Calculated properties

With DFT-PBEsol, we obtain for Zr6Co2C5N (Pmmm) a volume of 13 Å³ per atom.